{"formula": "CoGa5Rh4 (110) surface", "sg": "P4/mmm", "case": "6.3 Å thick", "xc": "DFT-PBEsol", "mean nearest-neighbour (NN) spacing [Å]": 2.514, "vertical distance between the film's topmost and bottommost nuclei [Å]": 4.441, "minimum distance between any two atoms [Å]": 2.369}
{"formula": "CaMoO4 (110) surface", "sg": "I4_1/amd", "case": "10.4 Å thick", "xc": "DFT-HSE06", "mean nearest-neighbour (NN) spacing [Å]": 1.849, "vertical distance between the film's topmost and bottommost nuclei [Å]": 9.813, "minimum distance between any two atoms [Å]": 1.747}
{"formula": "PdNiSn", "sg": "P21/m", "case": "(001) surface, 12.4 Å film", "xc": "DFT-r2SCAN", "mean nearest-neighbour (NN) spacing [Å]": 2.607, "vertical distance between the film's topmost and bottommost nuclei [Å]": 10.18, "minimum distance between any two atoms [Å]": 2.541}
{"formula": "Ir3Ru (11-20) surface", "sg": "R-3m", "case": "6.7 Å thick", "xc": "DFT-r2SCAN", "mean nearest-neighbour (NN) spacing [Å]": 2.577, "vertical distance between the film's topmost and bottommost nuclei [Å]": 5.173, "minimum distance between any two atoms [Å]": 2.560}
{"formula": "CGe3 (11-20) surface", "sg": "R-3m", "case": "5.4 Å thick", "xc": "DFT-r2SCAN", "mean nearest-neighbour (NN) spacing [Å]": 2.021, "vertical distance between the film's topmost and bottommost nuclei [Å]": 4.851, "minimum distance between any two atoms [Å]": 1.510}
{"formula": "ordered Cd0.8Zn0.2Se0.2Te0.8 (100) surface", "sg": "I-4m2", "case": "9.0 Å thick", "xc": "DFT-HSE06", "mean nearest-neighbour (NN) spacing [Å]": 2.693, "vertical distance between the film's topmost and bottommost nuclei [Å]": 7.259, "minimum distance between any two atoms [Å]": 2.605}
{"formula": "AlCoNiTa (110) surface", "sg": "F-43m", "case": "4.2 Å thick", "xc": "DFT-r2SCAN", "mean nearest-neighbour (NN) spacing [Å]": 2.409, "vertical distance between the film's topmost and bottommost nuclei [Å]": 2.198, "minimum distance between any two atoms [Å]": 2.363}
{"formula": "Ti6CSb2", "sg": "Fm-3m", "case": "(101) surface, 9.6 Å film", "xc": "DFT-PBEsol", "mean nearest-neighbour (NN) spacing [Å]": 2.255, "vertical distance between the film's topmost and bottommost nuclei [Å]": 7.561, "minimum distance between any two atoms [Å]": 2.031}
{"formula": "ScZn2Zr (010) surface", "sg": "Cmcm", "case": "9.3 Å thick", "xc": "DFT-r2SCAN", "mean nearest-neighbour (NN) spacing [Å]": 2.829, "vertical distance between the film's topmost and bottommost nuclei [Å]": 7.341, "minimum distance between any two atoms [Å]": 2.797}
{"formula": "CoP2U (100) surface", "sg": "P4/nmm", "case": "3.7 Å thick", "xc": "DFT-PBEsol", "mean nearest-neighbour (NN) spacing [Å]": 2.312, "vertical distance between the film's topmost and bottommost nuclei [Å]": 2.907, "minimum distance between any two atoms [Å]": 2.162}
{"formula": "InSTe (001) surface", "sg": "Cmcm", "case": "14.2 Å thick", "xc": "DFT-PBEsol", "mean nearest-neighbour (NN) spacing [Å]": 2.697, "vertical distance between the film's topmost and bottommost nuclei [Å]": 11.50, "minimum distance between any two atoms [Å]": 2.586}
{"formula": "CuO4Ru", "case": "(010) film, ~9 Å thick ({100} of the parent tetragonal lattice), outermost O replaced by Se", "xc": "DFT-PBEsol", "mean nearest-neighbour (NN) spacing [Å]": 1.880, "separation of the outermost nuclei along the surface normal [Å]": 9.809, "nearest-neighbor distance between a substituted site and the rest of the film [Å]": 2.319}
{"formula": "KPZn (11-20) surface", "sg": "P-6m2", "case": "12.1 Å thick", "xc": "DFT-HSE06", "mean nearest-neighbour (NN) spacing [Å]": 2.599, "vertical distance between the film's topmost and bottommost nuclei [Å]": 11.18, "minimum distance between any two atoms [Å]": 2.196}
{"formula": "Cu8Rh (110) surface", "sg": "I4/mmm", "case": "10.7 Å thick", "xc": "DFT-r2SCAN", "mean nearest-neighbour (NN) spacing [Å]": 2.496, "vertical distance between the film's topmost and bottommost nuclei [Å]": 8.946, "minimum distance between any two atoms [Å]": 2.474}
{"formula": "Au4BaLa (100) surface", "sg": "I-4m2", "case": "4.2 Å thick", "xc": "DFT-r2SCAN", "mean nearest-neighbour (NN) spacing [Å]": 2.953, "vertical distance between the film's topmost and bottommost nuclei [Å]": 3.304, "minimum distance between any two atoms [Å]": 2.819}
{"formula": "Mg2ZnSi", "case": "(010) film, about 8 Å thick (on the ordered crystal's own axes), with Al for the outermost Mg", "xc": "DFT-PBEsol", "mean nearest-neighbour (NN) spacing [Å]": 2.502, "separation of the outermost nuclei along the surface normal [Å]": 5.845, "nearest-neighbor distance between a substituted site and the rest of the film [Å]": 2.402}